Computed values

Q: What does DFT-HSE06 give for an Au(Mg) center (site 2 of 5) in Mg₁₅Mn (space group P6̄m2) (1 out of 30) (remark: doubtful)?
A: The net spin moment of the cell is 8.239 μB.

Q: What does DFT-r2SCAN give for a Re(Mg) center in akimotoite (MgSiO₃) (space group R3̄) (1 out of 14)?
A: The net spin moment of the cell is 1 μB.

Q: What does r2SCAN+D3(BJ) give for a P(Ge) center in La₂GeI₂ (space group R3̄m) (1 out of 7) (remark: doubtful)?
A: The net spin moment of the cell is 0.462 μB and the largest spin moment on one atom is 0.014 μB.

Task: estimate the DFT-r2SCAN result for Cr substituting for Ca in CaCu2O3 (space group Pmmn) (1 in 8) (remark: doubtful).
Answer: net spin moment of the cell 3.328 μB

Q: What does TPSS give for Si-site vanadium in α-quartz SiO₂ (space group P3₂21) (1 out of 9)?
A: The net spin moment of the cell is 1 μB and the largest spin moment on one atom is 0.890 μB.

Q: What does r2SCAN+rVV10 give for an Al(Si) center (site 2 of 2) in ordered Sn₁.₅Si₁.₅N₄ (space group C2) (1 out of 6)?
A: The net spin moment of the cell is 1 μB and the largest spin moment on one atom is 0.126 μB.

Q: What does vdW-DF2 give for Sn-site vanadium in cubic SnTe (1 out of 16)?
A: The net spin moment of the cell is 3.001 μB and the largest spin moment on one atom is 2.493 μB.

Task: estimate the DFT-PBEsol result for a S(Cl) center (site 1 of 2) in Na₂PbMnCl₆ (space group R3) (1 out of 24).
Answer: net spin moment of the cell 19 μB and largest spin moment on one atom 4.409 μB

Q: What does mBJ give for a neutral Li vacancy (site 3 of 5) in Li8TeSe3O16 (space group P2) (28-atom cell)?
A: The net spin moment of the cell is 1 μB.

Task: estimate the TASK result for a neutral Ag-on-Ti antisite in Ag3InTiSe4 (space group P-43m) (36-atom cell).
Answer: net spin moment of the cell 3 μB and largest spin moment on one atom 0.354 μB

Q: What does DFT (LDA) give for a Va(Al)[0] center in InGaAl₂P₄ (space group Amm2) (32-atom host supercell) (remark: doubtful: the moment doesn't fit the electron count, so bands are partly filled on this k-mesh)?
A: The net spin moment of the cell is 0.819 μB and the largest spin moment on one atom is 0.283 μB.

Q: What does DFT-PBEsol give for a Brᵢ[0] center in LiBrF₄ (space group I4̄) (48-atom host supercell) (remark: doubtful)?
A: The net spin moment of the cell is 0.333 μB and the largest spin moment on one atom is 0.175 μB.

Q: What does vdW-DF2 give for Sb substituting for Mg in MgCoF5 (space group C2/c) (1 in 8) (remark: not the ground state)?
A: The net spin moment of the cell is 29 μB and the largest spin moment on one atom is 3.093 μB.

Task: estimate the mBJ result for a Sc(Ca) center in B1 CaO (12.5% Sc-doped) (remark: doubtful: the moment doesn't fit the electron count, so bands are partly filled on this k-mesh).
Answer: net spin moment of the cell 0.511 μB and largest spin moment on one atom 0.226 μB

Task: estimate the r2SCAN+rVV10 result for Lu substituting for Mg in geikielite (MgTiO3) (space group R-3) (1 in 8).
Answer: net spin moment of the cell 1 μB and largest spin moment on one atom 0.384 μB

Task: estimate the rVV10 result for a Sb(Se) center (site 4 of 5) in Sn₄Ge₄S₃Se₅ (space group Pm) (1 out of 10) (remark: doubtful).
Answer: net spin moment of the cell 0.317 μB and largest spin moment on one atom 0.053 μB

Task: estimate the DFT-PBEsol result for a Va(Ga)[0] center (site 1 of 6) in Ga₆N₄PAs (space group P3m1) (36-atom host supercell) (remark: doubtful: the moment doesn't fit the electron count, so bands are partly filled on this k-mesh).
Answer: net spin moment of the cell 1.291 μB and largest spin moment on one atom 0.282 μB

Task: estimate the DFT (LDA) result for a Zn(Cu) center in CuHgF₅ (space group C2/m) (1 out of 4) (remark: doubtful).
Answer: net spin moment of the cell 0.000 μB and largest spin moment on one atom 0.000 μB

Q: What does DFT (LDA) give for a Va(Al)[0] center (next to 2 As and 2 P) in Al₂B₄PAs₅ (space group Cm) (36-atom host supercell) (remark: doubtful)?
A: The net spin moment of the cell is 0.333 μB and the largest spin moment on one atom is 0.036 μB.

Q: What does r2SCAN+D3(BJ) give for a Va(Na)[0] center (site 2 of 2) in Na₂TlBiI₆ (space group R3) (30-atom host supercell) (remark: doubtful: the moment doesn't fit the electron count, so bands are partly filled on this k-mesh)?
A: The net spin moment of the cell is 0.777 μB and the largest spin moment on one atom is 0.144 μB.

Task: estimate the DFT-PBEsol result for a Sb(V) center in SrVO₃ (space group P2₁/m) (1 out of 6).
Answer: net spin moment of the cell 4 μB and largest spin moment on one atom 0.688 μB

Task: estimate the DFT-r2SCAN result for a Sb(Mg) center in rock-salt MgSe (space group Fm3̄m) (1 out of 27).
Answer: net spin moment of the cell 0.983 μB and largest spin moment on one atom 0.322 μB

Task: estimate the DFT-PBEsol result for a Ge(B) center (site 2 of 2) in NiB₄O₇ (space group Cmcm) (12.5% Ge-doped).
Answer: net spin moment of the cell 3 μB and largest spin moment on one atom 1.324 μB

Task: estimate the TASK result for a Ti(Cu) center in chalcopyrite CuBS₂ (1 out of 10).
Answer: net spin moment of the cell 3.001 μB and largest spin moment on one atom 1.795 μB